Calculated properties

When K3FeO4 (Fmm2) is calculated with r2SCAN+U, the density ρ is 2.87 g/cm3.
We ran DFT-r2SCAN on InNi2Y5 (I4/mcm) and found that its density ρ is 5.65 g/cm3, its energy relative to the most stable decomposition products is 31 meV atom⁻¹ and its energy of cohesion is 4.40 eV/atom.
We ran r2SCAN+rVV10 on PtBaRa (F-43m) and found that its density ρ is 8.08 g/cm3, its energy relative to the most stable decomposition products is 30 meV atom⁻¹, its energy of cohesion is 3.94 eV/atom and its N(E_F) is 0.57 per eV per atom.
We ran DFT-r2SCAN on BiKF6 (R-3m) and found that its density ρ is 4.62 g/cm3, its energy relative to the most stable decomposition products is 9 meV atom⁻¹ and its energy of cohesion is 3.43 eV/atom.
When Al3CuZr (P4/mmm) is calculated with DFT-r2SCAN, the density ρ is 4.80 g/cm3, the energy relative to the most stable decomposition products is 59 meV atom⁻¹, the energy of cohesion is 4.50 eV/atom and the N(E_F) is 0.27 per eV per atom.
When InY3Na4O8 (C2) is calculated with DFT-r2SCAN, the density ρ is 4.73 g/cm3, the energy relative to the most stable decomposition products is 23 meV atom⁻¹ and the energy of cohesion is 5.35 eV/atom.
When YOF (R-3m) is calculated with r2SCAN+rVV10, the density ρ is 4.84 g/cm3, the energy relative to the most stable decomposition products is 126 meV atom⁻¹ and the energy of cohesion is 6.83 eV/atom. In the lab, YOF (R-3m) shows a density of 5.23 g/cm³ (rhombohedral, powder, X-ray density, X-ray diffraction).
When BeSrF4 (Pnma) is calculated with DFT-r2SCAN, the density ρ is 3.95 g/cm3, the energy relative to the most stable decomposition products is 11 meV atom⁻¹ and the energy of cohesion is 5.43 eV/atom.
We ran r2SCAN+rVV10 on Ta4Li13O16F (I4/m) and found that its density ρ is 6.07 g/cm3, its energy relative to the most stable decomposition products is 19 meV atom⁻¹ and its energy of cohesion is 5.72 eV/atom.
When Al2GeTe4 (R-3m) is calculated with r2SCAN+rVV10, the density ρ is 4.86 g/cm3, the energy relative to the most stable decomposition products is 54 meV atom⁻¹ and the energy of cohesion is 3.42 eV/atom.
We ran DFT-r2SCAN on CaSbO2I (Cmmm) and found that its density ρ is 5.15 g/cm3, its energy relative to the most stable decomposition products is 17 meV atom⁻¹ and its energy of cohesion is 4.32 eV/atom.
We ran DFT-r2SCAN on ZnCu2Pt3 (Cmmm) and found that its density ρ is 15.73 g/cm3, its energy relative to the most stable decomposition products is 4 meV atom⁻¹, its energy of cohesion is 4.72 eV/atom and its N(E_F) is 0.38 per eV per atom.